{"formula": "TiCl₄", "sg": "P2₁/c", "xc": "DFT (PBE)", "remark": "it relaxed far from the starting structure", "lattice constant a [Å]": 10.992, "lattice constant b [Å]": 7.124, "lattice constant c [Å]": 10.980, "cell angle β [degrees]": 103.53}
{"formula": "Zn₃As₂", "sg": "P4₂/nmc", "xc": "PET-OMATPES (a learned potential that was trained on r2SCAN), at its own relaxed structure and not DFT's", "energy of formation [eV per atom]": -0.23, "lab value": "formation enthalpy -136 kJ/mol, or -0.282 eV/atom"}
{"formula": "bismuthinite (Bi2S3)", "sg": "Pnma", "xc": "DFT (r2SCAN)", "cohesive energy [eV per atom]": 3.11, "lab value": "cohesive energy 2.89 eV per atom (heats of formation)"}
{"formula": "B1 LaTe", "xc": "DFT (PBE)", "isotropic shear modulus [GPa]": 21.4, "isotropic Young's modulus [GPa]": 56.9, "isotropic Poisson's ratio": 0.328, "elastic constant C11 [GPa]": 139, "elastic constant C12 [GPa]": 13.3, "elastic constant C13 [GPa]": 13.3}